| Formula | Symmetry | Theory | r2SCAN+U lattice heat capacity per unit volume at 298 K in the harmonic approximation [MJ/(m³·K)] |
|---|---|---|---|
| orthorhombic chromium dioxide | Pbcn, #60 | r²SCAN+U | 3.16 |